Simulation summary

PET-MAD-S 1.6 (machine-learned potential) gives Nb2Pb4C3Ge3 (P3m1) (remark: doubtful: it relaxed to a cell whose proportions differ from the given one's by over 8%; without LO-TO splitting) a highest Γ-point phonon frequency of 699 1/cm.
SevenNet-l3i5 (machine-learned potential) predicts that tetragonal Li2InCl5 (I4/m, No. 87) (remark: without LO-TO splitting) has a highest Γ-point phonon frequency of 489 1/cm.
GGA-PBE gives B1 CrN (remark: not the ground state) a ΘD (elastic) of 658.6 K.
mBJ gives tetragonal B2S2Te (I41md, No. 109) (pressure: 3 GPa) (remark: doubtful) an effective mass of electrons of 1.32 m_e.
DFT-LDA gives orthorhombic LiNi4Au2Cd (Pmmm, No. 47) (in the LiPt4Au2Cd lattice) (remark: doubtful) a N(E) within ~0.2 eV of EF of 1.183 states/eV per atom.
GGA-PBE predicts that orthorhombic In3GaP4 (Amm2, No. 38) has a V/N of 25 Å³/atom.
GGA-PBE gives Sn3SiO8 (R-3) (+1% uniaxial strain along [11-20]) a V/N of 10 Å³/atom.
GGA-PBE gives orthorhombic BaSrHfZrO6 (Pmmm, No. 47) a density of 6.676 g cm⁻³, a ⟨dNN⟩ of 2.262 angstrom, an a-axis lattice constant of 4.186 angstrom, a b lattice parameter of 5.923 angstrom, a lattice constant c of 5.925 angstrom and an average distance from the Zr site to its 6 nearest neighbors of 2.099 angstrom.